When CdS (F-43m) is measured, the electronic permittivity is 5.27 (zincblende) and the refractive index is 2.5 (hawleyite, at 589 nm). Within PBEsol+D3(BJ), zinc-blende CdS (F-43m) (remark: doubtful) is found to have a mean high-frequency relative permittivity of 6.579 and an isotropically averaged refractive index n(λ → ∞) of 2.565.